We ran PBE on a (11-20) slab of NbC (P63/mmc) (film thickness 4.7 Å) and found that its vacuum work function is 4.12 eV. In experiments on NbC (Fm-3m), the work function is 3.8 eV. When a film, in (11-20) orientation, of In2GaAs3 (film thickness ~11 Å, {110}-oriented with respect to the parent cubic axes, Sb in place of the outermost As) is calculated with HSE06@PBE, the computed energy band gap is 1.10 eV. When PdPtGeSi (Pm) is calculated with PBE, the near-Fermi-level density of states (DOS, window half-width ≈ 0.4 eV) is 0.287 states/eV per atom and the energy relative to the composition-weighted average of Pt2GeSi and Pd2GeSi in their Pmc21 forms is -10.88 meV atom⁻¹. We ran MACE-MPA-0 (machine-learned potential) on Sr3Ti2RuO9 (P-3m1) and found that its incompressibility is 166 GPa. We ran PBE+D3(BJ) on a 2D form of Pt3Se4Te2 (P3m1) (number of layers: 2) and found that its mean NN distance is 2.581 angstrom, its distance between the outermost atomic planes is 27.21 angstrom and its average layer-to-layer distance is 14.67 angstrom. When a 2D form of WS2 is calculated with r²SCAN, the ionization potential is 5.92 eV. We ran PBE on a (100) slab of BaCuCoAs2 (I-4m2) (film thickness 8.3 Å) and found that its mean NN distance is 2.529 angstrom, its distance between the top and bottom atomic planes of the slab is 6.766 angstrom and its closest atom–atom distance is 2.266 angstrom. When a (110) slab of Fe2CoMn (P4/mmm) (film thickness 3.9 Å) is calculated with PBEsol, the vacuum work function is 4.88 eV.